Simulation summary

Task: estimate the r2SCAN+SOC result for the (101̄0) surface of intermetallic MgScPt (space group P6̄2m, #189) (12.3 Å thick) (remark: doubtful: it includes the strain energy of another functional's geometry).
Answer: surface energy γ 1.3 J/m^2

Q: What does DFT-HSE06 give for the (001) surface of intermetallic Ti₅Nb₂ (space group C2/c, #15) (10.7 Å thick) (remark: doubtful: it includes the strain energy of another functional's geometry)?
A: The surface energy γ is 2.3 J/m^2.

Task: estimate the DFT-HSE06 result for the (101) surface of Cr₂CoB₂ (chromium cobalt boride) (space group P4/mbm, #127) (9.1 Å thick) (remark: doubtful: it includes the strain energy of another functional's geometry).
Answer: surface energy γ 3.2 J/m^2

Task: estimate the DFT-PBEsol result for the (001) surface of CuIn2Sb2 (space group P21/c) (11.2 Å film).
Answer: surface energy γ 0.5 J/m^2

Task: estimate the DFT-r2SCAN result for the (010) surface of Pb2HgO2Cl2 (space group C2/m) (7.8 Å film).
Answer: surface energy γ 0.3 J/m^2

Q: What does CHGNet 0.3.0 (machine-learned potential) give for the (101̄0) surface of intermetallic ScAuSn (space group P6₃mc, #186) (11.8 Å thick)?
A: The surface energy γ is 0.5 J/m^2.

Task: estimate the PET-OMat-S (machine-learned potential) result for the (100) surface of LaCoNiP₂ (lanthanum cobalt nickel phosphide) (space group I4̄m2, #119) (3.8 Å thick).
Answer: surface energy γ 1.1 J/m^2

Task: estimate the r2SCAN+SOC result for the (112̄0) surface of ThCu₂P₂ (thorium copper phosphide) (space group P3̄m1, #164) (7.9 Å thick) (remark: doubtful: it includes the strain energy of another functional's geometry).
Answer: surface energy γ 1.1 J/m^2

Q: What does DFT (LDA) give for the (100) surface of intermetallic ZrAgAl (space group I4mm, #107) (10.6 Å thick) (remark: doubtful: it includes the strain energy of another functional's geometry)?
A: The surface energy γ is 2.0 J/m^2.

Q: What does DFT-r2SCAN give for the (112̄0) surface of AgMnSe₂ (silver manganese selenide) (space group R3m, #160) (7.3 Å thick) (remark: not the ground state)?
A: The surface energy γ is 0.4 J/m^2.

Q: What does DFT-r2SCAN give for the (100) surface of CuBiS₂ (copper bismuth sulfide) (space group Fdd2, #43) (5.7 Å thick)?
A: The surface energy γ is 0.4 J/m^2.

Task: estimate the DFT-PBEsol result for the (100) surface of Zr₂WGe₂ (zirconium tungsten germanide) (space group P4/mbm, #127) (13.6 Å thick).
Answer: surface energy γ 2.4 J/m^2

Task: estimate the rMS-RPBEl result for the (010) surface of Fr₂Na₃Br₅ (francium sodium bromide) (space group C2/m, #12) (9.3 Å thick) (remark: doubtful: it includes the strain energy of another functional's geometry).
Answer: surface energy γ 0.1 J/m^2

Q: What does DFT-PBEsol give for the (100) surface of ZrS₂ (zirconium disulfide) (space group P2₁/m, #11) (9.6 Å thick)?
A: The surface energy γ is 0.3 J/m^2.

Task: estimate the DFT-PBEsol result for the (101̄0) surface of Ba₂MgF₆ (barium magnesium fluoride) (space group P3̄m1, #164) (9.9 Å thick).
Answer: surface energy γ 0.6 J/m^2

Q: What does PET-OMat-S (machine-learned potential) give for the (100) surface of BaFeCoP2 (space group I-4m2) (3.7 Å film)?
A: The surface energy γ is 1.2 J/m^2.

Q: What does DFT-HSE06 give for the (001) surface of intermetallic ZrPtGa₂ (space group Pnma, #62) (4.9 Å thick) (remark: doubtful: it includes the strain energy of another functional's geometry)?
A: The surface energy γ is 1.7 J/m^2.

Task: estimate the optB86b-vdW result for the (110) surface of In₂SeS (space group Pmn2₁, #31) (7.6 Å thick) (remark: doubtful: it includes the strain energy of another functional's geometry).
Answer: surface energy γ 0.6 J/m^2

Q: What does DFT-r2SCAN give for the (010) surface of BaMnF₄ (barium manganese fluoride) (space group Cmc2₁, #36) (15.1 Å thick) (remark: not the ground state)?
A: The surface energy γ is 0.4 J/m^2.

Q: What does DFT-r2SCAN give for the (001) surface of Y₂Hf₂N₃ (yttrium hafnium nitride) (space group C2/m, #12) (10.9 Å thick)?
A: The surface energy γ is 1.8 J/m^2.

Task: estimate the DFT-r2SCAN result for the (010) surface of Cs₂PbZn₂S₄ (cesium lead zinc sulfide) (space group C2/m, #12) (6.1 Å thick).
Answer: surface energy γ 0.4 J/m^2

Task: estimate the DFT-HSE06 result for the (010) surface of Mg₂Zn₃SSe₄ (space group Imm2, #44) (8.1 Å thick).
Answer: surface energy γ 0.4 J/m^2

Task: estimate the HSE12s result for the (100) surface of K₂NaNbO₄ (potassium sodium niobium oxide) (space group I4̄, #82) (5.7 Å thick) (remark: doubtful: it includes the strain energy of another functional's geometry).
Answer: surface energy γ 0.2 J/m^2

Task: estimate the PET-OMat-S (machine-learned potential) result for the (100) surface of BaLaNiRuO₆ (space group I4̄, #82) (11.1 Å thick).
Answer: surface energy γ 0.9 J/m^2

Task: estimate the PET-OMat-S (machine-learned potential) result for the (11-20) surface of CoNiW2P4 (space group P-3m1) (8.2 Å film).
Answer: surface energy γ 1.8 J/m^2

Task: estimate the DFT-r2SCAN result for the (11-20) surface of Ta3TiC2Sn2 (space group P3m1) (4.8 Å film).
Answer: surface energy γ 2.0 J/m^2

Task: estimate the DFT-HSE06 result for the (100) surface of Zr₄N₅ (zirconium nitride) (space group I4/m, #87) (10.8 Å thick) (remark: doubtful: it includes the strain energy of another functional's geometry).
Answer: surface energy γ 1.4 J/m^2

Q: What does DFT-PBEsol give for the (010) surface of MgSc₅N₆ (magnesium scandium nitride) (space group C2/m, #12) (4.7 Å thick)?
A: The surface energy γ is 3.2 J/m^2.

Q: What does DFT-r2SCAN give for the (110) surface of Ta₂S₃ (tantalum sulfide) (space group P2₁/m, #11) (5.7 Å thick)?
A: The surface energy γ is 0.4 J/m^2.

Task: estimate the DFT-HSE06 result for the (112̄0) surface of Mg₂Pb₃S₃Se₂ (space group R3̄m, #166) (6.0 Å thick).
Answer: surface energy γ 0.5 J/m^2

Task: estimate the DFT (LDA) result for the (11-20) surface of BaIrGeO6 (space group P312) (10.2 Å film) (remark: not the ground state; doubtful: it includes the strain energy of another functional's geometry).
Answer: surface energy γ 0.9 J/m^2

Task: estimate the DFT-r2SCAN result for the (010) surface of Fe₂HfSi₂ (iron hafnium silicide) (space group Pbcm, #57) (6.9 Å thick) (remark: doubtful: it includes the strain energy of another functional's geometry).
Answer: surface energy γ 2.3 J/m^2